Simulation summary

formula & space group & system & functional & remark & result \\
\hline
Ru(0001) fully covered with fcc-site H & - & surface Ru atom (bonded to 4 H and 9 Ru; 0.1 Å above the adsorbate-free surface's top heavy atom) beside adsorbed atomic N, 0.99 nm⁻² coverage & r2SCAN ΔSCF on r2SCAN+rVV10 geometries & at best metastable, as a reacted form is lower; a bond of the surface opens & Ru 3d5/2 core-level binding energy relative to EF (calibrated against one experimental peak) 279.93 eV; ΔEB(Ru 3d5/2) relative to the substrate line -0.07 eV; Ru 3d5/2 initial-state shift vs. the substrate line -0.17 eV; final-state relaxation term in BE(Ru 3d5/2) − BE(substrate Ru 3d5/2) 0.10 eV \\
individual Rh atom on an uncovered InAs(110) substrate & - & - & r2SCAN+rVV10 & this method missed its lab check on metal adatoms; one such structure, met by chance & Ead from the free atom, after surface incorporation or rearrangement -4.195 eV \\
β-Si3N4 & P63/m & interstitial Si, charge -1, spin 1/2, about Cs symmetry, nucleus: Si with 4 N at 1.83 to 1.84 Å and 1 Si at 2.28 Å, 2.28 Å from the atom with the most spin & r2SCAN on HSE06 geometries & the isotropic part lacks core polarization & ²⁹Si a_iso 17.8 MHz; anisotropic ²⁹Si hyperfine constant b (A∥ = a + 2b) 0.82 MHz \\
gas-phase reaction MoOF4 + Si(NH2)4 → MoO(NH2)F3 + SiF(NH2)3 & - & second reactant: a molecular model of an amino group; surface modeled: silicon nitride & transition-state theory with Eckart tunneling on r2SCAN-D4//ωB97X-D3(BJ) & not checked against measurements; overstated, as the saddle lies below the reactants & log10 of the bimolecular rate constant in cm³/(molecule·s) at 100 °C (high-pressure limit) -14.5; log10 of the bimolecular rate constant in cm³/(molecule·s) at 200 °C (high-pressure limit) -14.6; log10 of the bimolecular rate constant in cm³/(molecule·s) at 300 °C (high-pressure limit) -14.6; log10 of the bimolecular rate constant in cm³/(molecule·s) at 400 °C (high-pressure limit) -14.6 \\